abstraction reaction Ta(CH3)3Cl2 + O → Ta(CH2)(CH3)2Cl2 + OH in the gas phase by ωB97M-V//ωB97X-D3(BJ) (remark: this method missed its lab check on activation energies; the saddle lies below the separated products) → Δ‡H at 298 K (triplet PES, referenced to separated reactants) -125.2 kJ/mol
ordered Hf0.5Zr0.5O2 [Pc], Ta-for-Hf substitution neighboring an Al-for-Hf substitution, atomically ordered alloy, global-minimum geometry for each charge state q by r2SCAN (remark: not checked against measurements) → (+1/0) thermodynamic transition level above the valence band edge 0.26 eV, pressure coefficient of the energy separation from the VBM up to the (+1/0) level 0 meV/GPa, pressure dependence of the (+1/0) level depth below E_C, d(E_C − E_T)/dP 13 meV/GPa
amorphous In-Ga oxide (In:Ga = 1:1), O atom (of a hydroxyl; neighbours In at 2.16 Å (which has 5 O), In at 2.36 Å (6 O); H at 0.976 Å; 0.98 Å from the defect) at interstitial H (charge +1; as a hydroxyl; nearest metals In at 2.6 Å, In at 2.6 Å, In at 3.0 Å, In at 3.4 Å and In at 3.4 Å), 1 eV broadening, energy scale calibrated to ZnO's measured peak by r2SCAN with half a core hole (remark: not checked against measurements; a learned potential made the glass) → O K-edge XANES peak height (absolute cross section, peak 1 of 2) 1.05 Mb, O K-edge absorption cross section at the 2nd of 2 peaks 1.30 Mb
bare monoclinic-phase HfO2 (001) substrate, Si atom (bonded to 4 Cl, and to 2 O of the surface) of intact adsorbed SiCl4, surface coverage 0.95 nm⁻² by r2SCAN ΔSCF on r2SCAN+rVV10 geometries (remark: its lab check passed, but had no case like this; the surface is metastable, as it has a lower form; at best metastable, as a reacted form is lower) → Si 2p3/2 BE (vs. E_vac of the adsorbate-free surface, one-point calibration to experiment) 108.01 eV
clean MgO(100) surface, ordered monolayer of the phosphonic acid C6H7O3P (R-PO(OH)2 → RPO3H* + H*, R = phenyl, H* on a surface anion), areal density 3.25 nm⁻², 2-molecule supercell by optB88-vdW on rev-vdW-DF2 geometries (remark: this kind of calculation missed its lab check; such changes were mostly too negative) → ΔWF upon coating (vacuum-level offset, band bending not included) 0.34 eV
alpha-gallium nitride, Ga vacancy neighboring a Mn-for-Ga substitution, charge +1, spin 2, about C1 symmetry, nucleus: Ga with 4 N at 1.93 to 1.96 Å, 6.11 Å from the atom with the most spin by DD-PBE0 on HSE06 geometries (remark: a state with opposed spins is lower; the ground state is unsure) → ⁶⁹Ga quadrupole coupling constant 10.7 MHz, Voronoi spin population of the atom -0.004 electrons
monoclinic ZrO2 [P21/c], Pt on Zr's site, charge +1, spin 1/2, about C1 symmetry, nucleus: Pt with 6 O at 1.93 to 2.10 Å, part of the defect, 1.93 Å from the atom with the most spin by r2SCAN on HSE06 geometries → Voronoi spin population of the atom 0.327 electrons
reaction TiCpCl3* → TiCpCl2* + Cl* on Si-terminated C54-TiSi2(111) precovered with 5.1 I per nm², supercell area of 1.36 nm² by rev-vdW-DF2 (remark: this method missed its lab check on clean surfaces' barriers) → intrinsic activation energy of the surface step, from the adsorbed reactant 0.57 eV
product complex of the gas-phase abstraction Ir(Me-amd)(CO)2 + OH → Ir(CH3NC(CH3)NCH2)(CO)2 + H2O, doublet; Me-amd: N,N'-dimethylacetamidinate by PW6B95-D3(BJ)//ωB97X-D3(BJ) (remark: not checked against measurements) → enthalpy relative to the separated reactants at 298 K -152.1 kJ/mol
diamond cubic silicon [Fd-3m], Pt on a lattice site neighboring Bi on a lattice site, charge 0, spin 1/2, about Cs symmetry, nucleus: Si with 3 Si at 2.32 to 2.35 Å and 1 Pt at 2.33 Å, 2.33 Å from the atom with the most spin by DD-PBE0 on HSE06 geometries (remark: the ground state is unsure; rough, as it's sensitive to the k-mesh; the isotropic part lacks core polarization) → ²⁹Si isotropic hyperfine coupling constant -1.88 MHz, anisotropic ²⁹Si hyperfine constant b (A∥ = a + 2b) -7.35 MHz
a-In–Ga–Zn–O with cation ratio In:Ga:Zn = 1:3:2, Zn atom (bonded to 5 O; 3.05 Å from the defect) at an O vacancy (charge +2; the missing O was bonded to 1 In and 2 Ga; nearest metals In at 2.2 Å, Ga at 2.4 Å, Ga at 2.8 Å, Ga at 2.9 Å and Zn at 3.0 Å) by r2SCAN (remark: such values missed their lab check; a learned potential made the glass) → nuclear quadrupole coupling constant C_Q of ⁶⁷Zn -17.9 MHz, electric-field-gradient (EFG) asymmetry η 0.84
α-quartz germania, P-for-Ge substitution neighboring a Hf-for-Ge substitution, charge 0, spin 1/2, about C1 symmetry, nucleus: Ge with 4 O at 1.73 to 1.75 Å, 3.2 Å from the atom with the most spin by r2SCAN on HSE06 geometries (remark: this charge is never the stable one; the isotropic part lacks core polarization) → isotropic component of the germanium-73 hyperfine tensor -37.2 MHz, b(⁷³Ge) (hyperfine tensor with A∥ = a + 2b) -1.11 MHz
MoBr4* dissociation into MoBr3* and Br* on the Si-terminated (112) surface of tetragonal MoSi2 with 5.6 preadsorbed I atoms per nm², supercell area of 1.24 nm² by harmonic transition-state theory on optB88-vdW//rev-vdW-DF2 (remark: the same calculation in rev-vdW-DF2 missed its lab check on clean surfaces' barriers; the surface itself rearranges; the layer rearranges into a higher form than its reference, and a lower one may exist; the search may have missed a lower arrangement of the layer; may be too fast, as any rise to the separated fragments isn't counted) → log10(k_1/s⁻¹), forward step, T = 200 °C 4.7, log10(k_1/s⁻¹), forward step, T = 300 °C 6.0, log10(k_1/s⁻¹), forward step, T = 400 °C 7.0, log10 γ (reaction probability per gas-phase collision with the surface, no blocking by the layer, 300 °C) -12.8
V_O–2F complex near the Al2O3/cation-terminated In0.5Ga0.5As(001) interface, 0.1 Å into In0.5Ga0.5As from interface 1 (cation-terminated top (001) face of In0.5Ga0.5As, in contact with Al2O3) by r2SCAN (remark: one site in one model; a nearby site is lower; a lower state of another sort isn't counted; not checked against measurements) → binding energy (positive if bound) relative to 2 separate atoms of interstitial F 4.3 Å into the amorphous Al2O3 (Fermi level at the VBM of In0.5Ga0.5As) 0.73 eV, binding energy (positive if bound) relative to 2 separate atoms of interstitial F 4.3 Å into the amorphous Al2O3 (Fermi level at mid-gap of In0.5Ga0.5As) 0.54 eV, binding energy (positive if bound) relative to 2 separate atoms of interstitial F 4.3 Å into the amorphous Al2O3 (Fermi level at the CBM of In0.5Ga0.5As) 0.35 eV
H/Ge(110) at a coverage of one H on every top-layer Ge atom, etch step (*Ge)(*GeH)2GeF + HF(g) + H2O(g) → (*GeH)2GeF2 + *GeH + H2O(g) (HF breaking the Ge-Ge back bond, with H2O as the proton's relay), cell area 1.36 nm² by HSE06-D3(BJ)//r2SCAN+rVV10 with a ωB97M-V cluster correction (remark: r2SCAN+rVV10 missed its lab check on barriers; a higher saddle may lie on the way; a lower path may exist) → barrier height ΔE‡ above the adsorbed pre-reaction complex 1.95 eV, barrier height relative to the separated reactants 1.11 eV, reverse barrier height measured from the adsorbed product state 1.19 eV
hexagonal lanthana, N-for-O substitution neighboring a N-for-O substitution, charge +3, spin 1/2, on the O site with 4 La at a mean 2.39 Å and the O site with 4 La at a mean 2.39 Å, about Ci symmetry, nucleus: O with 4 La at 2.37 to 2.45 Å, 2.86 Å from the atom with the most spin, mean of 2 alike by PBEsol on HSE06 geometries → ¹⁷O isotropic hyperfine coupling constant -2.45 MHz, electron–nuclear dipolar coupling constant T for ¹⁷O (A∥ = A_iso + 2T) -2.01 MHz, ¹⁷O C_Q -0.53 MHz, Voronoi spin population of the atom 0.014 electrons